Calculated properties

TlBiCl₆ (space group C2), (021) surface plane; vdW-DF3-opt2; surface formation energy: 0.21 J/m²